Q: What does DFT (r2SCAN) give for BaYCuNiO5 (P4mm)?
A: The atomic volume is 12.2 Å^3/atom.

Task: estimate the hybrid DFT (HSE06) result for HgCd2SnS4 (Cmmm).
Answer: N(E) within ~0.2 eV of EF 0.159 states/eV per atom